At the DFT-HSE06 level, monoclinic Ga2AlB2P5 in Cm, no. 8 shows a volume per atom of 16.5 Å^3/atom.

At the DFT-PBEsol level, Cd3ZnS4 in P-4m2 shows a volume per atom of 23.3 Å^3/atom.

At the r²SCAN+rVV10 level, trigonal Ca3SrNb2O9 in P-3m1, no. 164 shows a volume per atom of 14.9 Å^3/atom.

At the PET-OMat-S (machine-learned potential) level, tetragonal Pb4SSe2Te in P4/mmm, no. 123 shows a volume per atom of 30.8 Å^3/atom.

According to DFT (LDA), Ag2CdGeSe3Te in Cm (+0.8% biaxial strain in the (010) plane) has a volume per atom of 26.4 Å^3/atom.

At the SCAN level, tetragonal Ni2PdIn in P4/mmm, no. 123 shows a volume per atom of 13.7 Å^3/atom.

At the DFT-r2SCAN level, tetragonal SrRu2As2 in I4/mmm, no. 139 shows a volume per atom of 19.9 Å^3/atom.

According to PET-MAD-S 1.6+D3(BJ) (machine-learned potential), monoclinic Ga2TeS4 in C2/m, no. 12 has a volume per atom of 23.2 Å^3/atom.

At the TM level, monoclinic Ag2HgSiSTe3 in Cm, no. 8 shows a volume per atom of 27.7 Å^3/atom.

At the DFT-r2SCAN level, rhombohedral SnGe2Si3N8 in R-3m, no. 166 shows a volume per atom of 9.6 Å^3/atom.

At the PET-OMat-S (machine-learned potential) level, tetragonal Nb5Ru in P4/mmm, no. 123 (+1.6% uniaxial strain along [100]) shows a volume per atom of 17.6 Å^3/atom.

At the N12 level, orthorhombic CsCN (cesium cyanide) in Pmmn, no. 59 shows a volume per atom of 31.6 Å^3/atom.

According to DFT-PBEsol, γ′-trinickel aluminide in Pm-3m, no. 221 (-1% uniaxial strain along [001]) has a volume per atom of 10.9 Å^3/atom.

At the DFT-PBEsol level, rhombohedral InGaN2 in R-3m, no. 166 shows a volume per atom of 10.9 Å^3/atom.

According to DFT (LDA), tetragonal Co3InAl2 in P4/mmm, no. 123 has a volume per atom of 12.0 Å^3/atom.

According to PET-MAD-S 1.6 (machine-learned potential), rhombohedral YNaSTe in R3m, no. 160 has a volume per atom of 27.7 Å^3/atom.